Ru6ScSi2Ti3 (space group Immm), neutral V_Ti center, titanium chemical potential at its upper limit; r²SCAN; formation energy 4.59 eV
BaInAsTe (space group P21/c), neutral Te vacancy, Te-rich; r²SCAN+rVV10; formation energy 1.59 eV
CeIn5(BO3)6 (space group P-3), neutral O vacancy, O-rich; r²SCAN; formation energy 5.58 eV
CdCu2SSe3Sn (space group Cm), neutral V_Cu center, copper chemical potential at its upper limit; r²SCAN; formation energy 0.33 eV
Ba7CsIr12O38 (space group R3), neutral V_O center, oxygen chemical potential at its upper limit; r²SCAN; formation energy 0.06 eV
Bi4Hf3S12 (space group C2/m), neutral V_S center, sulfur chemical potential at its upper limit; HSE06+D3; formation energy 2.08 eV
Mg3CoO4 (space group Pm-3m), neutral O vacancy, O-rich; r²SCAN+U+rVV10; formation energy 6.38 eV
Ge2Si2Sr3Te (space group I-42m), neutral V_Te center, tellurium chemical potential at its upper limit; r²SCAN+rVV10; formation energy 3.50 eV
BaIrO4 (space group P-1), neutral O vacancy, O-rich; r²SCAN; formation energy 1.55 eV
AcAsBa4S4 (space group I4/m), neutral V_S center, sulfur chemical potential at its upper limit; r²SCAN+rVV10; formation energy 4.92 eV
Zn4O3S (space group I-42m), neutral O vacancy, O-rich; r²SCAN; formation energy 4.13 eV
Co8Hf2NbSc (space group R3m), neutral V_Sc center, scandium chemical potential at its upper limit; r²SCAN; formation energy 2.03 eV